PBEsol predicts that the N_O defect (4-fold site) in MgCdSn2O6 (space group R3) (dopant: N, 16.7%) has a lattice constant a of 5.456 Å, a lattice constant c of 14.53 Å, a mean distance from the doped site to its 4 nearest neighbours of 2.192 Å and a change in volume per atom of 1.986 %.